At the optPBE-vdW level, Co7CuAg2 [Amm2] (remark: doubtful: it includes the strain energy of another functional's geometry) shows a mixing energy relative to Co7Ag3 and Co7Cu3 in the Amm2 structure of -16.94 meV per atom.